Calculated properties

[DFT-PBEsol] ordered HgSe₀.₂₅S₀.₂₅Te₀.₅ in C2, no. 5: mixing energy relative to Hg₂SeTe and Hg₂STe in the I4̄2d structure = 0.701 meV per atom
[HISS] Al₃FeSi₂Zr₃ in P6̄2m, no. 189, (101̄0) surface plane, 22.8 Å film: DOS within ~0.2 eV of EF = 0.317 states/eV per atom
[DFT-HSE06] CoFe₂Pd₃ in P4/mmm, no. 123, (110) surface plane, 11.2 Å film: work function φ = 4.4 eV
[DFT-r2SCAN] Ga2PSb in I-42d, (110) surface, 16.3 Å film: specific surface energy = 0.7 J/m²
[DFT-PBEsol] α-SrSiO3 in C2/c, Ni substituting for Si (site 2 of 2), 1 in 6: total magnetic moment per cell = 4 μB, maximum local spin moment = 1.909 μB
[DFT-HSE06] Mo₃Nb₅ in P4/mmm, no. 123, (110) surface plane, 4.5 Å film: DOS within ~0.2 eV of EF = 1.060 states/eV per atom
[DFT-HSE06] A15 AlMo₃ in Pm3̄n, no. 223: DOS within ~0.4 eV of EF = 0.367 states/eV per atom
[DFT-HSE06] C₂NTi₃ in Immm, no. 71, (010) surface plane, 10.6 Å film: DOS within ~0.2 eV of EF = 0.150 states/eV per atom
[DFT (LDA)] γ′-trinickel aluminide in Pm3̄m, no. 221, (311) surface plane, 5.3 Å film: DOS within ~0.2 eV of EF = 1.178 states/eV per atom, spin polarisation near the Fermi level = -35.67 %, maximum local spin moment = 0.389 μB
[DFT-PBEsol] Co₈Nb₃Pt in P3m1, no. 156, Hf(Nb) center (next to 12 Co, 1 Nb and 3 Pt), 1 in 9 (remark: not the ground state): DOS within ~0.4 eV of EF = 1.325 states/eV per atom, spin polarisation near the Fermi level = -8.26 %, total magnetic moment per cell = 5.781 μB, maximum local spin moment = 0.755 μB
[OFR2] PdTa₅ in P4/mmm, no. 123: DOS within ~0.2 eV of EF = 0.974 states/eV per atom
[DFT-r2SCAN] ordered In₀.₃₇₅Ga₀.₁₂₅Al₀.₅N in Pm, no. 6, V(Al)⁰ center (site 3 of 4), 32-atom cell: total magnetic moment per cell = 3 μB, maximum local spin moment = 0.560 μB
[rVV10] Pd₂Se₃ in Cmcm, no. 63, free-standing 2D crystal, 1 layer: energy of cleavage = 0.4 J/m²
[WC] O₇PbSrTa₂ in C2, no. 5: harmonic mean of the directional hole effective masses = 0.767 m_e
[DFT-HSE06] Ba₂O₇Ta₂ in C2/m, no. 12, (110) surface plane, 12.4 Å film: E_vac − E_VBM = 7.1 eV
[DFT-PBEsol] Ba2Pd6SiAs in R-3m, (10-10) surface, 7.7 Å film: specific surface energy = 1.1 J/m²
[DFT (LDA)] ordered YIn₀.₂Al₀.₈ in P4/mmm, no. 123: DOS within ~0.4 eV of EF = 0.493 states/eV per atom
[DFT-r2SCAN] MoN₂ (molybdenum dinitride) in P6̄m2, no. 187, (112̄0) surface plane, 11.5 Å film: specific surface energy = 3.3 J/m²
[WC] NbSe₅, I(Se) center (next to 1 Nb and 2 Se) in a sheet, 1 in 30: DOS within ~0.4 eV of EF = 0.237 states/eV per atom
[DFT-PBEsol] GeHf₂Sb in R3m, no. 160: DOS within ~0.4 eV of EF = 0.513 states/eV per atom
[HISS] KNaSe₂Zn, (001)-cut slab, about 8 Å thick (on the ordered crystal's own axes), with O for the outermost Se: E_vac − E_VBM = 4.7 eV
[DFT-HSE06] Hf₃S₈Sr₂ in C2/m, no. 12, Br(S) center (site 1 of 3), 1 in 16: calculated maximum bandgap in the neighbourhood of the Fermi energy = 2.598 eV, calculated occupied-unoccupied gap = 0.000 eV
[rev-vdW-DF2] brucite-type CoH₂O₂, free-standing 2D crystal, 2 layers: energy of cleavage = 0.5 J/m²
[DFT-r2SCAN] Mo₂Nb₃W₃ in R3̄m, no. 166, V(Mo)⁰ center, 32-atom cell, from the pure elements: ΔEf = 4.1 eV
[r²SCAN+D3(BJ)-ATM+SOC] Hf₂MoN₂Ti in Amm2, no. 38, (010) surface plane, 14.9 Å film: work function φ = 3.8 eV
[DFT-PBEsol] CoFe₂ in Fmmm, no. 69, (001) surface plane, 5.9 Å film: specific surface energy = 2.9 J/m²
[SCAN+rVV10] YHOS in P21/m, (010) surface, 3.9 Å film: E_vac − E_CBM = 1.8 eV
[DFT-r2SCAN] C₂PSV₄ in P6̄m2, no. 187: lattice parameter along the a axis = 3.091 Å, c lattice constant = 10.74 Å
[SevenNet-0 (machine-learned potential)] Ca₂MgRh₂ in P4/mbm, no. 127: bulk modulus = 63 GPa
[DFT-HSE06] hcp barium in P6₃/mmc, no. 194, (101̄0) surface plane, 7.5 Å film: calculated band gap = 0.0 eV; vs experiment: bulk Ba (phase not stated): band gap 0 eV (metallic, no gap)
[DFT-PBEsol] GaIn₆Mg₅ in Immm, no. 71, Cd(Mg) center (site 3 of 3), 10% Cd: DOS within ~0.4 eV of EF = 0.387 states/eV per atom
[HSE06+D3(BJ)] HfSTe in P2₁/m, no. 11, N(S) center, 1 in 8: calculated occupied-unoccupied gap = 0.000 eV